Computed values

formula  method  work of separation [J/m²]  shortest distance across [Å]  contact potential [eV]
RuB2(001) on top of Mo5Ge3(110)  r²SCAN+rVV10  4.26  2.26  -0.86